Calculated properties

According to rVV10, C4H6Te4 (space group P2_1/c, no. 14) has an electronic density of states near the Fermi level (within about 0.4 eV) of 0.135 states/eV per atom and a ν_VRH of 0.322. At the r2SCAN level, PtSnS4 (space group P2/c, no. 13) shows a formation energy of -0.50 eV atom⁻¹. According to AM05, Al3Cu2 (space group I4/mmm, no. 139) has an electronic density of states near the Fermi level (within about 0.2 eV) of 0.338 states/eV per atom. At the r2SCAN level, Pb2TeS (space group P4/mmm, no. 123) (on the lattice of In2TeS) shows a nearest-neighbor distance averaged over all atoms of 2.979 angstrom and an average of the 6 shortest interatomic distances from the Pb site of 2.986 angstrom. At the PBEsol level, PtTa2 (space group I4/mmm, no. 139) shows an electronic density of states near the Fermi level (within about 0.2 eV) of 0.951 states/eV per atom, an average vF of 3.962 10⁵ m/s, an elastic constant C11 of 380.7 GPa, an elastic constant C12 of 159.6 GPa, an elastic constant C13 of 185.1 GPa and an elastic constant C33 of 416.2 GPa. Measurements on unstrained SnAg3 (Pmmn) find a band gap of 0 eV (a metal, no gap). At the HISS level, epsilon-SnAg3 (space group Pmmn, no. 59) (+2% biaxial strain in the (100) plane) shows a theoretical energy band gap of 0.00 eV. At the MACE-MPA-0 (machine-learned potential) level, Pt3RhCa2 (space group R-3m, no. 166) shows a Voigt–Reuss–Hill shear modulus of 55.78 GPa, a Young's modulus (Voigt–Reuss–Hill average) of 145.2 GPa, an elastic constant C11 of 199.7 GPa, an elastic constant C12 of 83.31 GPa, an elastic constant C13 of 79.38 GPa and an elastic constant C33 of 215.7 GPa. At the OFR2 level, Al5Ni3Ti (space group Imm2, no. 44) shows an electronic density of states near the Fermi level (within about 0.2 eV) of 0.574 states/eV per atom. According to PET-OMat-S (machine-learned potential), GaAl3Os2 (space group C2, no. 5) has a bulk modulus B0 of 182 GPa. At the PET-OMAD-S (machine-learned potential) level, rhodplumsite (Pb2Rh3S2) (+0.8% biaxial strain in the (0001) plane) shows a strain energy per atom of 1.399 meV/atom and an average in-plane stress (σxx + σyy)/2 (tensile > 0) of 1.485 GPa. At the r2SCAN+rVV10 level, Pt3S2Se2Te2 (space group P3m1) (+1.5% uniaxial strain along [11-20]) shows a lattice parameter along the a axis of 3.790 angstrom, a unit-cell edge length c of 15.41 angstrom, a calculated density of 9.124 g cm⁻³, a nearest-neighbor distance averaged over all atoms of 2.526 angstrom, a d_min(Te–first shell) of 2.611 angstrom and a longest Te–X distance (X = first-shell neighbor) of 2.635 angstrom. At the TM level, Au3CuInBi (space group P3m1) shows a theoretical energy band gap of 0.00 eV. At the PBEsol level, ZnSr2F6 (space group I4/mmm, no. 139) shows a median optical transition energy E_med of 12.60 eV and an orientationally averaged effective hole mass (harmonic average) of 1.180 m0. At the SevenNet-0 (machine-learned potential) level, Fe3MnTe4 (space group P-42m, no. 111) (remark: without LO-TO splitting) shows a highest Γ-point phonon frequency of 188 cm^-1. At the HSE06+D3(BJ) level, C12H10N2Te2 (space group P1, no. 1) (at 3 GPa) shows a theoretical direct band gap of 2.286 eV. According to MACE-MPA-0 (machine-learned potential), CrCo2 (space group Pnma) has a cell volume per atom of 10.7 Å³/atom. At the PBEsol+DMFT level, GaAl2Pd3Zr3 (space group Amm2, no. 38) shows a theoretical energy band gap of 0.00 eV. At the RS-DDH level, AlAsSiS (space group P3m1, no. 156) (+1% biaxial strain in the (0001) plane) shows an onset energy of strong light absorption (abs. coeff. 10/μm) of 3.161 eV, a reflectivity R(λ = 589 nm) of 24.16 %, a 589 nm refractive index of 2.933, an Im(ñ) at 589 nm of 0.000, a 193 nm refractive index of 2.271 and an Im(ñ) at 193 nm of 1.942. At the r2SCAN level, Zr4Sr3BaO12 (space group P-42m, no. 111) shows a cell volume per atom of 14.2 Å³/atom. At the PBEsol level, Hg3Cd2S5 (space group R3m) shows a formation energy of -0.35 eV atom⁻¹. According to MACE-MPA-0 (machine-learned potential), Ni5Ag4 (space group I4/mmm, no. 139) has a formation energy of 0.11 eV atom⁻¹. At the r2SCAN0 level, Cu2HgSiS2Se2 (space group Fmm2) shows a theoretical direct band gap of 2.257 eV. At the PET-OMat-S (machine-learned potential) level, Cu11Rh (space group C2/m, no. 12) (remark: without LO-TO splitting) shows a highest Γ-point phonon frequency of 253 cm^-1. According to optB88-vdW, Sn2PdNiS6 (space group Cm, no. 8) has a theoretical energy band gap of 0.57 eV.